With r²SCAN, we obtain for CeHf7O16 [P-1] a ρ of 9.55 g/cm³, an energy relative to competing phases of 33 meV/atom and a cohesive energy per atom of 7.67 eV per atom.
Calculations on Cu1 O1 Rb1 [I4/mmm, #139] (temperature: 300) with HSE06 yield a κL,c (300 K, BTE, HSE06) of 1.48 W m-1 K-1.
Calculations on Au3 In1 Pd4 [I4/mmm, #139] with phonons alone in r2SCAN, at 300 K yield an electron MFP at room temperature from r²SCAN of 32.8 nm.
With r²SCAN, we obtain for ReAlSi [Fdd2] a B0 of 229 GPa.